## Al (Fm-3m)
RPBE on rescaled r2SCAN geometries results
remark: not checked against measurements
area-normalized bulk ballistic conductance G_bal/A along [1-10] at 300 K: 1.44 ×10¹⁵ S/m²

## ordered Hf0.5Zr0.5O2 (Pc, monoclinic), vacancy–vacancy defect pair (V_Hf–V_O), polar orthorhombic phase, Hf and Zr in alternate (001) planes, charge -3, spin 1/2, on the O site with 2 Hf and 1 Zr at a mean 2.11 Å, about C1 symmetry, nucleus: Hf with 7 O at 2.04 to 2.24 Å, 3.4 Å from the atom with the most spin
r2SCAN on HSE06 geometries results
remark: hardly checked against measurements for such a metal; the isotropic part lacks core polarization
¹⁷⁷Hf Fermi contact hyperfine interaction: 9.17 MHz
b(¹⁷⁷Hf) in A∥ = a + 2b: -0.20 MHz

## transition state for diffusion of O into the Si-terminated tetragonal WSi2(112) surface, between the most stable absorbed states of O at depths ≤ 2.15 Å and 2.15–4.3 Å, at 1.2 atoms/nm²
rev-vdW-DF2 results
largest host-lattice atomic displacement u_max: 0.66 Å
host strain energy E_strain: 1.64 eV

## Ni2ScSi2 (I4/mmm, tetragonal), orientation-averaged, single crystal, diffuse surface scattering (p = 0)
r2SCAN + a Boltzmann size-effect model results
remark: not checked against measurements; its bulk resistivity comes from a calculation that missed its lab check
ρ_film (5 nm, 295 K): 27.5 uOhm cm
ρ_film (10 nm, 295 K): 22.5 uOhm cm
ρ_film (20 nm, 295 K): 19.8 uOhm cm
ρ_film (50 nm, 295 K): 18.3 uOhm cm

## SiOCH model surface of methylated a-SiO2 (2.8 Si-CH3/nm², 1.4 OH/nm²), full inhibitor layer of butyltrihydroxysilane (bound by Si(nBu)(OH)3 → SiC4H11O3* + H*, opening a bond of the surface), supercell area 1.45 nm², surface density 2.8 molecules per nm²
r2SCAN+rVV10 results
remark: one patch of a glass that a learned potential made; the slab may have a lower form
mean surface-adsorbate O-Si bond length: 1.61 Å
mean Bader charge summed over the atoms of a molecule's largest adsorbed fragment: -0.84 e
change in the cell's dipole moment from the uninhibited surface (positive if its positive end points outward): -0.26 e Å

## GaN(000-1) surface with hydrogen adatoms, reaction H* + H* → H2(g) (recombinative desorption) at two neighbouring top atoms (N-H and N-H), H coverage of 3/4 monolayer, surface supercell of 1.05 nm²
RPBE//r2SCAN+rVV10 results
remark: not checked against measurements; its electronic state is in doubt
surface reaction energy excluding product desorption: 4.57 eV
desorption energy of the gaseous product: -0.04 eV

## the aqueous cleavage of the In-N bond of In(OH)F(H2O)-NHIn(OH)2(H2O) (a cluster model of InN) by OH⁻, 3 further explicit waters, etchant at 1 mol/L, hydrolysis
ωB97M-V/C-PCM//B3LYP-D4 results
remark: this method missed its lab check; the metal has fewer neighbors than in many solids, so may react far more easily than its film; the metal may hold too few waters; ωB97M-V's barriers on metals are below measured ones; forms with a further bridge, which can be much lower, were left out
ΔG‡(25 °C, largest rise from reactants or any earlier minimum): 48.7 kJ mol⁻¹
per-bond log10 TST rate (rate in s⁻¹) for 1 M etchant at T = 25 °C: 4.3

## polar orthorhombic (Pca21) HfO2 with Al on 12.5% of the cation sites and compensating vacancies on 3.12% of the O sites, with the dopants filling adjacent cation planes in turn, normal to the polar phase's b axis, Hf28Al4O62 cell at zero stress, coherent polarization reversal along the Pbcm pathway, O ions moving across the cation planes
HSE06 on r2SCAN+rVV10 geometries results
calculated electronic band gap (at the transition state): 5.51 eV